## α-gallium(III) nitride, Al–F defect pair (Al_{Ga}–F_{N}), charge 0, atom: Al with 1 F at 1.75 Å and 3 N at 1.85 to 1.86 Å, part of the defect
HSE06 ΔSCF on r²SCAN geometries results
remark: such values missed their lab check, which had only other elements
Al 2p binding energy minus that of aluminum substituting for gallium in charge state 0: 0.59 eV

## h-boron nitride in P6_3/mmc, Al–Si defect pair (Al_{B}–Si_{B}), at the measured lattice, charge -1, atom: Al with 4 N at 1.74 to 2.09 Å, part of the defect
r²SCAN ΔSCF results
remark: such values missed their lab check, which had only other elements
Al 2p binding energy minus that of aluminum substituting for boron in charge state 0: -0.57 eV
initial-state component of the Al 2p XPS chemical shift, referenced to aluminum substituting for boron in the 0 charge state: -0.53 eV
final-state relaxation contribution to the Al 2p BE shift (reference: Al on the B sublattice at charge 0): -0.04 eV

## zinc-blende aluminum arsenide in F-43m, Te-on-As substitution, charge +1, atom: Al with 3 As at 2.43 Å and 1 Te at 2.69 Å, 2.7 Å from the defect
HSE06 ΔSCF on r²SCAN geometries results
remark: such values missed their lab check, which had only other elements; one k-point can split like atoms by about 0.3 eV
E_B(Al 2p) − E_B(Al 2p, perfect crystal): 0.58 eV

## 4H-silicon carbide, Al–B defect pair (Al_{Si}–B_{Si}), 4H polytype, charge 0, on the Si site with 4 C at 1.88 to 1.89 Å and the Si site with 4 C at 1.89 to 1.90 Å, atom: Al with 4 C at 1.97 to 2.05 Å, part of the defect
PBEsol ΔSCF on r²SCAN geometries results
remark: such values missed their lab check, which had only other elements
Al 2p binding energy minus that of aluminum substituting for silicon in charge state -1: 0.60 eV

## a-Al2O3 on a-InGaZn4O7, Al atom (bonded to 4 O at 1.68 to 1.77 Å; 3.4 Å from the defect's centre; 1.5 Å into the amorphous Al2O3 from the interface) at In on Al's site (charge 0; 0.9 Å into the amorphous Al2O3 from the interface) in a stack
r²SCAN ΔSCF on HSE06 geometries results
remark: atoms' shifts narrowly missed their lab check; one small model of the interface; the frozen core made Al's shifts 12% off in test molecules
Al 2p chemical shift relative to the same atom in the absence of the defect: -0.27 eV

## diamond-cubic germanium in Fd-3m, Al–Bi defect pair (Al_{Ge}–Bi_{Ge}), at the measured lattice, charge 0, atom: Al with 3 Ge at 2.42 Å and 1 Bi at 2.68 Å, part of the defect
HSE06 ΔSCF on r²SCAN geometries results
remark: such values missed their lab check, which had only other elements; one k-point can split like atoms by about 0.3 eV
Al 2p binding energy minus that of aluminum substituting for germanium in charge state -1: 0.47 eV

## anatase titania in I4_1/amd, Al–Y defect pair (Al_{Ti}–Y_{Ti}), charge -2, atom: Al with 6 O at 1.85 to 1.94 Å, part of the defect
HSE06 ΔSCF on r²SCAN geometries results
remark: such values missed their lab check, which had only other elements
Al 2p binding energy minus that of aluminum substituting for titanium in charge state -1: -0.21 eV

## Si3N4 on polar Al0.25Ga0.75N surfaces, Al atom (bonded to 4 N at 1.89 to 1.91 Å; 3.3 Å from the defect's centre; 3.3 Å into the Al0.25Ga0.75N from the interface at the metal face (0001) of Al0.25Ga0.75N) at interstitial H (charge +1; 1.4 Å into the Al0.25Ga0.75N from the interface at the metal face (0001) of Al0.25Ga0.75N) in a stack
PBEsol ΔSCF on HSE06 geometries results
remark: atoms' shifts narrowly missed their lab check; one small model of the interface; the frozen core made Al's shifts 12% off in test molecules
Al 2p chemical shift relative to the same atom in the absence of the defect: 0.41 eV
initial-state component of the Al 2p CLS vs. the same atom in the defect-free cell: 0.41 eV
contribution of final-state screening to the aluminum 2p XPS shift compared with the same atom without the defect: 0.00 eV